First-principles data

* Ag(001) on HfO2(110) (polar orthorhombic hafnia structure): r2SCAN+rVV10 (remark: this method failed a lab check: a work of adhesion's change between two substrates) work of separation 1.05 J/m², work of adhesion (at most twice the metal's surface energy) 1.05 J/m², contact angle 101 degrees
* a-Ta0.6Sm0.4O2.1/GaN interface: r²SCAN (remark: a learned potential made the glass) insulator density 7.366 g/cm³, insulator's optical permittivity 3.905